DFT results

NbV2Ga2 [C2/m] by r2SCAN-L => electronic density of states near the Fermi level (within about 0.2 eV) 0.563 states/eV per atom
orthorhombic Ti2VSi6 [C222], (001) surface plane, 12.9 Å thick film by HSE06 => electronic density of states near the Fermi level (within about 0.2 eV) 0.415 states/eV per atom
tetragonal TaRhAl2 [P4/mmm] by HSEsol => electronic density of states near the Fermi level (within about 0.2 eV) 0.252 states/eV per atom
tetragonal Sc3Ru2Au [P4/mmm] by PBEsol => electronic density of states near the Fermi level (within about 0.2 eV) 0.398 states/eV per atom, Hill-averaged shear modulus GH 57.81 GPa, VRH Young's modulus 152.8 GPa, C11 240.3 GPa, C12 103.0 GPa, C13 99.91 GPa